Computed values

monoclinic Ta5Nb3N12 [Pm, monoclinic] by PET-OMAD-S (machine-learned potential) (remark: doubtful: the cells may differ in a second way, such as a distortion that only some of them made, so their differences needn't come from the stated change) => alloy formation enthalpy from the Pnma parent compounds Ta2N3 and Nb2N3 -2.004 meV atom⁻¹
Zn2SeO3 [Pn-3m] by mBEEF => calculated bandgap energy 0.0 eV
MgY3Ir3Zn2 [Amm2], (010) surface, 6.1 Å film by r2SCAN+SOC => electronic density of states near the Fermi level (within about 0.2 eV) 0.545 states/eV per atom
CaPd2Sn [P63/mmc], (10-10) surface, 3.9 Å film by DFT (PBEsol) => E_vac − EF 3.4 eV